Computed values

Q: What does r2SCAN+rVV10 give for the band of the Si-F stretch of F bonded to Si (the higher in wavenumber of 2 such; one mode per cell) on α-quartz SiO2(0001) with 9.7 F per nm² (1.4 nm² cell) (remark: such values missed their lab check in r2SCAN+rVV10)?
A: The harmonic vibrational wavenumber ν̃ is 1002 cm⁻¹.

Q: What does rev-vdW-DF2 give for the band of the torsion of OH bonded to Ge (2 modes per cell) on Ge(100)-(2×1), with one OH and one H on each dimer, and every OH on the same side of the row (1.3 nm² cell)?
A: The intensity-weighted band centre (harmonic) is 280 cm⁻¹.

Task: estimate the r2SCAN+rVV10 result for the band of the antisymmetric Hf-O stretch of O bonded to three Hf (mixed with the bend of OH bonded to two Hf; skeletal bend at Hf bonded to seven O; one mode per cell) at the reacting site after the step O-HfCl3* + H2O → O-HfCl2(OH)* + HCl (earlier: HfCl4 binds at O-H and loses Cl as HCl) on hydroxylated monoclinic HfO2(-111), with 2.3 terminal OH and 2.3 bridging OH per nm² (1.3 nm² cell) (remark: such values missed their lab check in r2SCAN+rVV10; the product may have lower forms).
Answer: harmonic vibrational wavenumber ν̃ 711 cm⁻¹

Task: estimate the r2SCAN+rVV10 result for a loss peak (mostly the bend of NH bonded to two Si) in the infrared difference spectrum (after less before, reacting groups only, field normal to the surface, 20 cm-1 line width) of the step Mo(CO)6 → Mo(CO)5* + CO on β-Si₃N₄(0001) with 6.0 NH₂/nm² and 6.0 NH/nm² (1.5 nm² cell) (remark: such values missed their lab check in r2SCAN+rVV10; the product may have lower forms).
Answer: harmonic vibrational wavenumber ν̃ 1221 cm⁻¹